DFT results

Q: What does DFT-r2SCAN give for diffusion of the pair of substitutional Sn and a vacancy on Si sites along the (110) twin boundary in MnP-type NiSi (remark: not checked against measurements)?
A: The ΔEm ([001]) is 2.11 eV, the ΔEm ([1-10]) is 2.11 eV, the minimum migration barrier over directions, relative to the bulk value is 0.64 eV and the migration barrier in the easiest direction minus the bulk's, plus the segregation energy is -0.44 eV.

Q: What does RPBE give for diffusion of the interstitial H along the coincidence interface of Si-terminated CoSi2(111) with Ru(0001) (surface cell ratio 7:13, misorientation 5.2°, Ru strain ε1 = 2%, ε2 = 2%) (remark: the same calculation in r2SCAN missed its lab check; an idealized interface)?
A: The ΔEm ([-101]) is 0.44 eV, the ΔEm ([1-21]) is 0.44 eV, the minimum migration barrier over directions, relative to the bulk value is 0.23 eV and the migration barrier in the easiest direction minus the bulk's, plus the segregation energy is -0.51 eV.

Task: estimate the DFT-PBEsol result for interstitial titanium (Ti_i) diffusion in zincblende boron arsenide (path: the lowest for long-range travel, charge 0) (remark: not checked against measurements).
Answer: migration energy 3.05 eV, migration volume (positive if pressure raises the barrier) 7.0 Å³, rate of change of the diffusion barrier with equibiaxial tensile strain in the (001) plane, lowest value over orientations -121 meV/%, strain derivative of the migration barrier for biaxial strain in the (001) plane (tensile positive), maximum over orientations -74 meV/%, lower limit over orientations of the slope of hopping barrier versus tensile strain, uniaxial loading along [110] -157 meV/% and max. dE_m/dε over orientations (uniaxial stress ∥ [110], tensile ε > 0) 75 meV/%

Task: estimate the optB86b-vdW on r²SCAN geometries result for molybdenum diffusion via vacancies in tantalum nitride (P-62m) (replacing tantalum, with a tantalum-site vacancy as its partner) (remark: not checked against measurements; activation energies built on it missed their lab check).
Answer: migration barrier within the (001) plane 4.29 eV, upper bound on the 3D migration barrier 5.25 eV and peak energy of the highest impurity–vacancy exchange step, measured from the most strongly bound impurity–vacancy pair 3.74 eV

Task: estimate the RPBE on r²SCAN geometries result for beryllium diffusion via vacancies in platinum dialuminide (Fm-3m) (replacing aluminum, with an aluminum-site vacancy as its partner) (remark: not checked against measurements; activation energies built on it missed their lab check).
Answer: 3D migration barrier 0.82 eV and peak energy of the highest impurity–vacancy exchange step, measured from the most strongly bound impurity–vacancy pair 0.82 eV

Q: What does DFT-r2SCAN give for niobium diffusion via vacancies in iridium monosilicide (Pnma) (at an Ir lattice site with a paired Ir vacancy, cell axes ordered b < a < c) (remark: not checked against measurements; an upper bound; activation energies built on it missed their lab check)?
A: The migration barrier Em (∥ [010]) is 3.10 eV, the upper-bound migration barrier for diffusion in the (001) plane is 3.38 eV, the upper bound on the 3D migration barrier is 3.57 eV and the peak energy of the highest impurity–vacancy exchange step, measured from the most strongly bound impurity–vacancy pair is 2.66 eV.

Q: What does DFT-PBEsol give for diffusion of the pair of substitutional Sn and a vacancy on Al sites along the Σ5 (310)[001] symmetric tilt grain boundary in CsCl-type IrAl (remark: not checked against measurements)?
A: The ΔEm ([001]) is 2.06 eV, the ΔEm ([1-30]) is 4.97 eV, the minimum migration barrier over directions, relative to the bulk value is -0.40 eV and the migration barrier in the easiest direction minus the bulk's, plus the segregation energy is -2.13 eV.

Task: estimate the PBEsol on r²SCAN geometries result for indium diffusion via vacancies in tantalum carbide (Fm-3m) (replacing carbon, with a carbon-site vacancy as its partner) (remark: not checked against measurements; activation energies built on it missed their lab check).
Answer: 3D migration barrier 3.11 eV and peak energy of the highest impurity–vacancy exchange step, measured from the most strongly bound impurity–vacancy pair 2.94 eV

Q: What does DFT-PBEsol give for diffusion of the pair of substitutional Co and a vacancy on Si sites in bulk C11b WSi2 (remark: not checked against measurements)?
A: The Em is 0.38 eV.

Q: What does PBEsol on r²SCAN geometries give for indium diffusion via vacancies in rhenium (P63/mmc) (replacing rhenium, with a rhenium-site vacancy as its partner) (remark: not checked against measurements)?
A: The migration barrier within the (001) plane is 1.95 eV, the upper bound on the 3D migration barrier is 2.05 eV, the peak energy of the highest impurity–vacancy exchange step, measured from the most strongly bound impurity–vacancy pair is 1.10 eV and the impurity–vacancy binding energy (positive if attractive) is 0.49 eV.

Q: What does optB86b-vdW on r²SCAN geometries give for tantalum diffusion via vacancies in Nb4N3 (I4/mmm) (replacing niobium, with a niobium-site vacancy as its partner) (remark: not checked against measurements; activation energies built on it missed their lab check)?
A: The migration barrier within the (001) plane is 3.38 eV, the upper bound on the 3D migration barrier is 4.46 eV and the peak energy of the highest impurity–vacancy exchange step, measured from the most strongly bound impurity–vacancy pair is 3.38 eV.

Task: estimate the optB86b-vdW on r²SCAN geometries result for antimony diffusion via vacancies in ScAl (Pm-3m) (replacing scandium, with a scandium-site vacancy as its partner) (remark: not checked against measurements; the whole cell distorts, so it may depend on the cell's size; an upper bound; activation energies built on it missed their lab check).
Answer: 3D migration barrier 1.39 eV and peak energy of the highest impurity–vacancy exchange step, measured from the most strongly bound impurity–vacancy pair 1.19 eV